| formula | space group | theory | remark | alloy formation enthalpy from the Amm2 parent compounds Sr3Ca3Hg4 and Ba3Ca3Hg4 [meV per atom] |
|---|---|---|---|---|
| Hg4Ca3Sr2Ba | Pm, No. 6 | DFT (r2SCAN) | doubtful: it includes the strain energy of another functional's geometry | 1.859 |